Computed values

compound & symmetry & case & functional & result \\
\hline
La3Ir2Si4 & C2/m & 193Ir Mössbauer spectrum & DFT-r2SCAN & iridium quadrupole splitting Δ 4.98 mm/s; EFG Vzz (Ir) 29.5 ×10²¹ V/m²; EFG asymmetry parameter η at the Ir site 0.77 \\
Ti4PdAu & P4/mmm, No. 123 & Au-197 Mossbauer data & DFT-r2SCAN & gold quadrupole splitting Δ -2.28 mm/s; EFG Vzz (Au) -21.5 ×10²¹ V/m²; EFG asymmetry parameter η at the Au site 0.00 \\
Sc2NiIrIn4 & Amm2, No. 38 & Ir-193 Mossbauer data & DFT-r2SCAN & iridium quadrupole splitting Δ 1.06 mm/s; EFG Vzz (Ir) 6.80 ×10²¹ V/m²; EFG asymmetry parameter η at the Ir site 0.28 \\
BaAu2Zn3 & P6/mmm, No. 191 & Au-197 Mossbauer data & DFT-r2SCAN & gold quadrupole splitting Δ -1.24 mm/s; EFG Vzz (Au) -11.7 ×10²¹ V/m²; EFG asymmetry parameter η at the Au site 0.00 \\
Y5AuSb2 & Pnma, No. 62 & Au-197 Mossbauer data & r²SCAN+rVV10 & gold quadrupole splitting Δ 1.68 mm/s; EFG Vzz (Au) 14.2 ×10²¹ V/m²; EFG asymmetry parameter η at the Au site 0.84 \\
Ni3AuBi8 & R-3, No. 148 & Au-197 Mossbauer data & DFT-r2SCAN & gold quadrupole splitting Δ 0.84 mm/s; EFG Vzz (Au) 7.92 ×10²¹ V/m²; EFG asymmetry parameter η at the Au site 0.00 \\
SrAuScS3 & Pnma, No. 62 & Au-197 Mossbauer data & DFT-r2SCAN & gold quadrupole splitting Δ 2.47 mm/s; EFG Vzz (Au) 23.3 ×10²¹ V/m²; EFG asymmetry parameter η at the Au site 0.10 \\
AuSe4S2Cl2 & P-1 & 197Au Mössbauer spectrum & r²SCAN+rVV10 & gold quadrupole splitting Δ 2.34 mm/s; EFG Vzz (Au) 22.1 ×10²¹ V/m²; EFG asymmetry parameter η at the Au site 0.11 \\
Au3Bi5Sb & P31m & 197Au Mössbauer spectrum & r²SCAN+rVV10 & gold quadrupole splitting Δ 0.88 mm/s; EFG Vzz (Au) 8.01 ×10²¹ V/m²; EFG asymmetry parameter η at the Au site 0.50 \\
CaZrIr & P4/nmm, No. 129 & Ir-193 Mossbauer data & DFT-r2SCAN & iridium quadrupole splitting Δ -0.26 mm/s; EFG Vzz (Ir) -1.66 ×10²¹ V/m²; EFG asymmetry parameter η at the Ir site 0.00 \\
CeSnOS2 & P4/nmm, No. 129 & Sn-119 Mossbauer data & DFT-r2SCAN & tin quadrupole splitting Δ 0.54 mm/s; EFG Vzz (Sn) -6.54 ×10²¹ V/m²; EFG asymmetry parameter η at the Sn site 0.00 \\
Y3Mg2RhIr2Sn & Amm2, No. 38 & Ir-193 Mossbauer data & DFT-r2SCAN & iridium quadrupole splitting Δ -3.97 mm/s; EFG Vzz (Ir) -23.2 ×10²¹ V/m²; EFG asymmetry parameter η at the Ir site 0.83 \\